Simulation summary

Calculations on a lone Al atom on a free-standing graphene membrane with a 21.8° tilt grain boundary consisting of pentagons and heptagons (at its adsorption site) with r²SCAN+rVV10 (remark: this method missed its lab check) yield a magnitude of z relative to the sheet midplane of 2.12 Å. Calculations on the gas-phase dissociative electron attachment e⁻ + Sn(NEtMe)3 → Sn(NEtMe)2⁻ + NEtMe with PBE0-D3(BJ)//ωB97X-D3(BJ) (remark: not checked against measurements) yield a thermochemical threshold E<sub>th</sub>(0 K) of 0.26 eV. With RPBE + defect scattering theory, we obtain for a boron substitutional on silicon in TiSi (Pnma, no. 62) (remark: not checked against measurements; only the initial slope, as a whole at.% may add far less) a Δρ<sub>0</sub>,avg/c in the dilute limit of 6.26 μΩ cm per at.%. Calculations on the reaction MoCl5 → MoCl4* + Cl* at a full inhibitor layer of 3-hexyne (bound by hexyne → C6H9* + ½ H2; 3.3 per nm²), less one molecule per cell, on clean (110) surface of molybdenum (1.54 nm² supercell) with r²SCAN+rVV10 (remark: not checked against measurements; other bonds change too) yield a reaction energy from the separated reactants to the adsorbed products of -5.47 eV. Calculations on an O atom (bonded to 3 In and 1 Zn; 3.89 Å from the defect) at interstitial H (charge +1; as a hydroxyl; nearest metals In at 2.6 Å, In at 2.7 Å, In at 2.8 Å, Ga at 2.8 Å and In at 3.0 Å) in amorphous InGaZnO_x (In/Ga/Zn molar ratio 3/1/1) with HSE06 on r²SCAN geometries (remark: such values missed their lab check; a learned potential made the glass) yield a ¹⁷O quadrupole coupling constant (C_Q) of 2.30 MHz. With scalar-relativistic Hartree-Fock, we obtain for an isolated Fe⁰–I⁰ atom pair (collision treated classically, repulsive wall only, lowest state found, as a function of relative translational energy) (remark: not checked against measurements) a diffusion cross section at 100 eV of 4.67 Å², a diffusion cross section at 300 eV of 2.88 Å², a diffusion cross section at 1000 eV of 1.52 Å² and a diffusion cross section at 3000 eV of 0.798 Å². With DFT-HSE06, we obtain for a carbon substitutional on nitrogen neighboring an oxygen interstitial in beta-Si<sub>3</sub>N<sub>4</sub> (charge 0, spin 1/2, on the N site with 3 Si at a mean 1.74 Å, about Cs symmetry, nucleus: O with 1 C at 1.37 Å, part of the defect and with the most spin) a p contribution to the site's PAW-sphere spin magnetisation of 0.556 electrons. With ωB97X-D3(BJ), we obtain for the reactant complex of the gas-phase ligand exchange Ru(Me-amd)2(CO)2 + BH3 → RuH(Me-amd)(CO)2 + BH2N(C(CH3)(NCH3))(CH3) (singlet; Me-amd: N,N'-dimethylacetamidinate) a length of the Ru–N bond that is cleaved in the reaction of 2.09 Å, a Mayer bond order (MBO) of the Ru–N bond cleaved during the reaction of 0.83, a length of the B–H bond that is cleaved in the reaction of 1.22 Å, a Mayer bond order (MBO) of the B–H bond cleaved during the reaction of 0.93, a Ru–H distance (bond formed in the reaction) of 3.29 Å and a Mayer bond order for the ruthenium–hydrogen bond established in the course of the reaction of 0.00. Calculations on the gas-phase reaction AlBr3(py) → AlBr3 + pyridine (py: pyridine) with PBE0-D3(BJ) (remark: this method missed its lab check) yield a bond dissociation enthalpy at 298 K of 167.1 kJ mol⁻¹ and a reaction entropy at 298 K and 1 bar of 160 J/(mol K). With rev-vdW-DF2//r²SCAN+rVV10, we obtain for the reaction PH3(g) → PH2* + H* (dissociative adsorption) at the two atoms of one dimer (bare Ge and bare Ge) on clean silicon (001) surface with a 2×1 reconstruction (2.36 nm² surface cell) (remark: not checked against measurements) an energy of reaction, from isolated reactants to product of -1.34 eV. Calculations on a Zn atom (bonded to 5 O; 3.71 Å from the defect) at an O vacancy holding two H (charge +2; as one H on metal and a hydroxyl; the missing O was bonded to 2 In, 1 Ga and 1 Zn; nearest metals In at 2.0 Å, In at 2.2 Å, Ga at 2.2 Å, Zn at 2.9 Å and Ga at 3.4 Å) in amorphous InGaZnO_x (In/Ga/Zn molar ratio 3/1/2) with DFT-r2SCAN (remark: such values missed their lab check; a learned potential made the glass) yield a nuclear quadrupole coupling constant C_Q of ⁶⁷Zn of 15.0 MHz and a η (EFG) of 0.53. Calculations on O vacancy close to the Si(001)/HfO<sub>2</sub> interface (0.3 Å into the amorphous HfO2 from interface 1, the upper (001) face of Si against HfO2) with DFT-r2SCAN (remark: one site in one model; one charge is only metastable; a lower structure may be missing; the same calculation in HSE06 missed its lab check) yield a thermodynamic charge-state transition energy (+2/+1) from the top of the silicon valence band of -0.17 eV. Calculations on a carbon substitutional on oxygen neighboring a fluorine interstitial in α-quartz SiO<sub>2</sub> (charge -1, C1 symmetry, local vibrational mode: the only one, shared by the defect's F and C, in a phonon gap) with RPBE at r²SCAN's lattice (remark: its lab check passed, but had no case like this) yield a harmonic vibrational frequency of 954 cm-1. Calculations on the reaction W(N(CH3)2)* + H* → W* + HN(CH3)2* on W(110) with optB88-vdW//rev-vdW-DF2 (remark: this method puts whole depositions too far uphill) yield an energy change of the surface reaction, each species adsorbed on its own of 0.58 eV. With PBE0-D3(BJ) on r²SCAN+rVV10 geometries, we obtain for the reaction B-C + H2 → B-H + H-C of one molecule with one B-C bond in amorphous SiBCN with 8% H (modelled as Si28B24N54C8H10) (at one 1.42 Å bond picked for a low product, with the attacked B bonded to 1 N and 1 C, and the leaving C to 1 B and 2 Si at angles of 117° and 125° to the bond) (remark: the same calculation in r2SCAN+rVV10 missed its lab check on reaction energies; the glass is a bond-switching model; other bonds change too; this glass's gap and easiest reactions may be those of defects; the attacked bond doesn't fully break) a ΔE<sub>r</sub> with respect to the isolated gas molecule and the empty glass host (exothermic if < 0) of -1.52 eV. With r²SCAN+rVV10, we obtain for the reaction Hf(NMe2)4 → Hf(NMe2)3* + NMe2* (dissociative adsorption) on GaAs(110) surface, no adsorbates or surface termination groups (1.35 nm² surface cell) (remark: not checked against measurements) a precursor-state adsorption energy before reaction (negative = bound) of -2.05 eV, an energy of reaction, from isolated reactants to product of -1.21 eV and a reaction energy at the most stable site found, from separated reactants to product of -1.67 eV.